{"formula": "Pd₇Cu", "sg": "Fm3̄m, no. 225", "xc": "LDA (VWN)", "density of states within about 0.2 eV of the Fermi energy [states/eV per atom]": 1.636}
{"formula": "TaCu₅", "sg": "P6̄2m, no. 189", "case": "+3% uniaxial strain along [0001]", "xc": "r2SCAN meta-GGA", "density of states within about 0.2 eV of the Fermi energy [states/eV per atom]": 0.358, "strain energy [meV per atom]": 7.937, "tension-positive uniaxial stress [GPa]": 6.950}
{"formula": "TiNb4", "sg": "I4/m", "case": "at 3 GPa", "xc": "DFT (PBEsol)", "density of states within about 0.2 eV of the Fermi energy [states/eV per atom]": 1.549}
{"formula": "3R-NbS2", "sg": "R3m", "xc": "LDA (VWN)", "density of states within about 0.2 eV of the Fermi energy [states/eV per atom]": 0.942, "average Fermi velocity [10⁵ m/s]": 2.285}
{"formula": "Sr₄AgCu₃", "sg": "Pmm2, no. 25", "case": "-0.5% uniaxial strain along [100]", "xc": "BEEF-vdW", "density of states within about 0.2 eV of the Fermi energy [states/eV per atom]": 0.573}
{"formula": "ZrAgAl", "sg": "P6̄2m, no. 189", "case": "on the lattice of ZrPtAl", "xc": "HSE06 hybrid DFT", "density of states within about 0.2 eV of the Fermi energy [states/eV per atom]": 0.452}
{"formula": "Sc₂Pt₂Al", "sg": "Immm, no. 71", "case": "on the lattice of Sc2Co2Al", "xc": "r2SCAN meta-GGA", "density of states within about 0.2 eV of the Fermi energy [states/eV per atom]": 0.671, "Voigt–Reuss–Hill shear modulus [GPa]": 58.16, "Young's modulus (Voigt–Reuss–Hill average) [GPa]": 162.1, "polycrystalline Poisson's ratio ν (Hill average)": 0.393, "longitudinal wave speed c_L in a polycrystal [km s⁻¹]": 5.543, "polycrystalline shear wave velocity [km s⁻¹]": 2.326}
{"formula": "WHfS₂Se₂", "sg": "P3m1, no. 156", "xc": "optB88-vdW", "density of states within about 0.2 eV of the Fermi energy [states/eV per atom]": 0.282}
{"formula": "Fe₆BSi₂", "sg": "P6̄2m, no. 189", "case": "+1.5% biaxial strain in the (0001) plane", "xc": "HSE06 hybrid DFT", "density of states within about 0.2 eV of the Fermi energy [states/eV per atom]": 0.312, "spin polarization P close to the Fermi level [%]": -40.92, "largest single-site spin moment (m_max) [μB]": 2.755, "strain energy [meV per atom]": 5.289, "direction-averaged in-plane stress σ_ip (positive for tension) [GPa]": 4.882}
{"formula": "Nb₅CN₄", "sg": "R3̄m, no. 166", "case": "at 6 GPa", "xc": "r²SCAN+rVV10", "remark": "doubtful", "density of states within about 0.2 eV of the Fermi energy [states/eV per atom]": 0.440}
{"formula": "TaTi2C", "sg": "Cmmm", "xc": "vdW-DF3-opt1", "density of states within about 0.2 eV of the Fermi energy [states/eV per atom]": 0.778, "average Fermi velocity [10⁵ m/s]": 2.606}
{"formula": "CeGa", "sg": "Cmcm, no. 63", "xc": "DFT (PBEsol)", "remark": "doubtful", "density of states within about 0.2 eV of the Fermi energy [states/eV per atom]": 3.905}